Computed values

- C<sub>26</sub>H<sub>36</sub>N<sub>2</sub>O<sub>6</sub>P<sub>2</sub> in P-1, No. 2: r2SCAN+rVV10 occupation n_2p per O atom 4.7, oxygen 2p band centre (filled states only, valence band top at zero) -3.58 eV, occupation n_2p per N atom 3.8, nitrogen 2p band centre (filled states only, valence band top at zero) -4.38 eV
- Fe2O(PO4) in C2/c: r2SCAN+U rigidity modulus 69.4 GPa, Young's modulus 183 GPa, negative ratio of transverse to axial strain 0.32, volumetric mass density 4.11 g cm⁻³, bulk modulus 164 GPa, universal elastic anisotropy index 0.07; vs expt.: Fe2O(PO4) (α, Pnma): density = 4.039 g/cm³ (single crystal)